Calculations on SiO2 (P6222) with PBE yield an energy relative to the C2/c phase of 8.51 meV per atom.